Simulation summary

HSE06 ΔSCF gives a Hf atom (bonded to 5 O at 2.00 to 2.19 Å and 1 N at 2.17 Å; bonded to the added N; 1.5 Å into the amorphous HfO2 from the interface) at N on O's site with added H (charge 0; 0.9 Å into the amorphous In3GaZn2O8 from the interface) in a stack of bilayer of a-HfO2 on top of a-In3GaZn2O8 (remark: atoms' shifts narrowly missed their lab check; one small model of the interface; the frozen core made Hf's shifts 21% too large in test molecules) a core-level Hf 4f binding-energy shift (relative to the mean line inside the amorphous HfO2 without the defect) of -0.34 eV. HSE06 ΔSCF on r2SCAN geometries predicts that a complex of a Ge dopant on a Zr site and a Hf dopant on a Zr site in monoclinic zirconia (charge -2, atom: Hf with 7 O at 2.05 to 2.26 Å, part of the defect) (remark: such values missed their lab check, which had only other elements; the frozen core may make Hf's shifts 10 to 20% too large) has a core-level Hf 4f binding-energy shift (relative to Hf on Zr's site at charge 0) of -0.40 eV. HSE06 ΔSCF gives a Hf atom (bonded to 5 O at 1.95 to 2.12 Å; 2.1 Å from the defect's centre; 1.7 Å into the monoclinic HfO2 from the interface) at an O vacancy (charge +2; 3.5 Å into the monoclinic HfO2 from the interface) in a stack of HfO2 (monoclinic, (001) orientation) on SiO2 (amorphous) (remark: atoms' shifts narrowly missed their lab check; one small model of the interface; atoms move off their sites; the defect has rebonded away from its first site; the frozen core made Hf's shifts 21% too large in test molecules) a core-level Hf 4f binding-energy shift (relative to the same atom without the defect) of 1.51 eV. r2SCAN ΔSCF predicts that a complex of a F dopant on an O site and a La dopant on a Hf site in HZO (Pc) (polar orthorhombic phase, Hf and Zr in alternate (001) planes, charge 0, on the O site with 2 Hf at 2.04 to 2.13 Å and 1 Zr at 2.17 Å, atom: Hf with 6 O at 2.08 to 2.23 Å and 1 F at 2.10 Å, 2.1 Å from the defect) (remark: such values missed their lab check, which had only other elements; the frozen core may make Hf's shifts 10 to 20% too large) has a core-level Hf 4f binding-energy shift (relative to the perfect crystal) of 0.30 eV, an initial-state part of the Hf 4f shift (relative to the perfect crystal) of 0.26 eV and a final-state (screening) part of the Hf 4f shift (relative to the perfect crystal) of 0.04 eV. HSE06 ΔSCF on r2SCAN geometries gives S on O's site next to W on Hf's site in monoclinic HfO2 (P21/c) (charge +2, on the O site with 3 Hf at 2.04 to 2.14 Å, atom: Hf with 6 O at 2.03 to 2.26 Å and 1 S at 2.58 Å, 2.6 Å from the defect) (remark: such values missed their lab check, which had only other elements; the frozen core may make Hf's shifts 10 to 20% too large) a core-level Hf 4f binding-energy shift (relative to the perfect crystal) of 0.38 eV. r2SCAN ΔSCF predicts that a Hf atom (bonded to 5 O at 1.97 to 2.30 Å and 1 B at 2.58 Å; bonded to the added B; 2.6 Å into the monoclinic HfO2(001) from the electrode's outer plane) at interstitial B (0.6 Å outside the electrode's outer plane) in a stack of monoclinic HfO2(001) between Ti3AlC(001) electrodes (remark: atoms' shifts narrowly missed their lab check; one small model of the interface; the stack's own moments are left out; without the defect, a final state screened by an electron from the metal, up to 1 eV under the poorly screened one; a final state screened by an electron from the metal, up to 1 eV under the poorly screened one; the frozen core made Hf's shifts 21% too large in test molecules) has a core-level Hf 4f binding-energy shift (relative to the same atom without the defect) of 0.16 eV. HSE06 ΔSCF on r2SCAN geometries predicts that a complex of a Hf dopant on a Si site and a Mg dopant on a Si site in β-silicon nitride (charge 0, atom: Hf with 5 N at 1.87 to 2.86 Å, part of the defect) (remark: such values missed their lab check, which had only other elements; the frozen core may make Hf's shifts 10 to 20% too large) has a core-level Hf 4f binding-energy shift (relative to Hf on Si's site at charge 0) of -0.21 eV. r2SCAN ΔSCF on HSE06 geometries gives a Hf atom (bonded to 5 O at 1.96 to 2.82 Å and 1 Si at 3.02 Å; 1.9 Å from the defect's centre; 0.6 Å into the amorphous SiO2 from the SiO2/HfO2 interface nearest the channel's upper face) at an O vacancy (charge 0; 0.1 Å into the amorphous SiO2 from the SiO2/HfO2 interface nearest the channel's upper face) in a stack of Si(001)/SiO2/HfO2 stack (remark: atoms' shifts narrowly missed their lab check; one small model of the interface; without the defect, a final state kept from drawing electrons into an empty level; a final state kept from drawing electrons into an empty level; the frozen core made Hf's shifts 21% too large in test molecules) a core-level Hf 4f binding-energy shift (relative to the same atom without the defect) of -0.21 eV.